* NiPd5 (P4/mmm): r²SCAN net spin moment 0.45 μ_B/atom
* Li2S (P42/mnm): r²SCAN net spin moment 0.00 μ_B/atom
* 3R-NbS2: r2SCAN+rVV10 interlayer sliding barrier 1.55 meV Å⁻²
* TiMnBa2O6(11-20) surface (R3m), on: anion: r²SCAN H adsorption energy at an anion site -1.34 eV
* MoO3 (I-42d), interstitial H (H_i): the study of a defect in HSE06 (in r2SCAN's lattice) Hi donor depth below the CBM, calculated with the HSE06 hybrid functional 0.31 eV, HSE06 energy separation between the deepest defect level and the nearest band edge 0.31 eV, HSE06 formation energy of H_i⁺ at the VBM (H2 gas reference) -3.45 eV
* Nb17Hf16Ge15 (Cm): a learned potential, harmonic, on a structure that the potential relaxed and DFT didn't minimum optical mode frequency at Γ from a machine-learning force field (MLFF, imaginary modes negative) 27 1/cm, highest zone-centre mode wavenumber from an ML force field neglecting LO/TO splitting 299 1/cm, lowest cell-doubling zone-boundary phonon frequency (MLIP, imaginary modes shown as negative) 30 1/cm, MLIP minimum phonon frequency ω_min (negative if imaginary, otherwise 0) 0 1/cm, highest phonon frequency from a machine-learned interatomic potential 299 1/cm, first moment of the normalised phonon DOS from a machine-learned potential 171 1/cm
* Na2S2O7 (P-1): DD-RSH-CAM calculated DD-RSH-CAM direct–fundamental gap difference Eg,dir − Eg 0.12 eV
* PtNi2 (C2/c): r²SCAN bulk modulus K 227 GPa
* KTiO2(OH)·H2O (P1): HSE06 cell volume per atom 12.6 Å³ per atom
* Be3Pd2Rh2 (I4mm): LDA bulk modulus K 229 GPa
* Ni5Fe4Te4 (I4/m): r²SCAN shear modulus 27 GPa, modulus of elasticity in tension 71 GPa
* Ti39S40 (Cm): PBEsol bulk modulus K 152 GPa